1. O$_2$Si (I4$_1$/amd), biaxial ε$_∥$ = +1.5%, (100) plane: BKS (force field) strain energy 7.242 meV atom⁻¹, mean in-plane stress σ$_∥$ (positive = tensile) 9.134 GPa
2. monoclinic BaBiO$_3$ (C2/m), sheared by +1.12% between the [100] and [010] axes: r²SCAN strain energy 0.236 meV atom⁻¹, shear stress σ$_s$ 0.345 GPa
3. HfPtS4 (P2/m), +3% uniaxial strain along [100], other dimensions held: PET-MAD-S 1.6+D3(BJ) (machine-learned potential) strain energy 1.820 meV atom⁻¹, axial stress under uniaxial loading (tensile positive) 0.840 GPa
4. Ge2As2STe4 (R3m), +1% biaxial strain in the (0001) plane: LDA strain energy 1.664 meV atom⁻¹, mean in-plane stress σ$_∥$ (positive = tensile) 1.039 GPa
5. GeO$_8$SiSn$_2$ (P2/m), biaxial ε$_∥$ = +1.5%, (001) plane: PET-MAD-S 1.6 (machine-learned potential) strain energy 5.195 meV atom⁻¹, mean in-plane stress σ$_∥$ (positive = tensile) 5.353 GPa
6. Al$_2$As$_2$In$_3$P$_3$ (Cm), biaxial ε$_∥$ = +0.75%, (001) plane: PET-OMat-S (machine-learned potential) strain energy 0.944 meV atom⁻¹, mean in-plane stress σ$_∥$ (positive = tensile) 0.797 GPa
7. NiCu2Al (R-3m), +2.25% uniaxial strain along [0001]: MACE-MPA-0 (machine-learned potential) strain energy 3.708 meV atom⁻¹, axial stress under uniaxial loading (tensile positive) 4.183 GPa
8. InGaO3 (Cm), -1.6% biaxial strain in the (010) plane: GGA-PBEsol strain energy 4.760 meV atom⁻¹, mean in-plane stress σ$_∥$ (positive = tensile) -3.991 GPa
9. Ba2BiTaO6 (R-3), +2% biaxial strain in the (0001) plane, other dimensions held: PET-MAD-S 1.6 (machine-learned potential) strain energy 11.74 meV atom⁻¹, mean in-plane stress σ$_∥$ (positive = tensile) 5.705 GPa
10. FePt (R$\bar{3}$m), sheared by +3% between the [0001] and [1$\bar{1}$00] axes: SevenNet-l3i5 (machine-learned potential) strain energy 2.442 meV atom⁻¹, shear stress σ$_s$ 1.789 GPa
11. anatase-type O$_2$Sn (I4$_1$/amd), biaxial ε$_∥$ = -3%, (100) plane: rigid-ion Morse (force field) strain energy 28.91 meV atom⁻¹, mean in-plane stress σ$_∥$ (positive = tensile) -12.48 GPa
12. GeSi$_{11}$ (P$\bar{4}$m2), biaxial ε$_∥$ = +3.6%, (001) plane: r²SCAN strain energy 27.79 meV atom⁻¹, mean in-plane stress σ$_∥$ (positive = tensile) 5.861 GPa
13. Ti3AlC2 (P63/mmc), +1.5% uniaxial strain along [0001]: PET-MAD-S 1.6 (machine-learned potential) strain energy 2.420 meV atom⁻¹, axial stress under uniaxial loading (tensile positive) 4.047 GPa
14. BaSrHf2O6 (P4/mmm), -3% biaxial strain in the (001) plane: r2SCAN+rVV10 strain energy 37.21 meV atom⁻¹, mean in-plane stress σ$_∥$ (positive = tensile) -14.89 GPa
15. B2NP (R3m), +2.4% uniaxial strain along [0001], other dimensions held: rev-vdW-DF2 strain energy 9.028 meV atom⁻¹, axial stress under uniaxial loading (tensile positive) 13.23 GPa
16. Pt$_2$S$_2$SeSnTe$_3$, 2D form, uniaxial ε = +2.4% along the shortest lattice translation: r²SCAN strain energy 5.132 meV atom⁻¹, uniaxial membrane stress (negative in compression) 1.653 N/m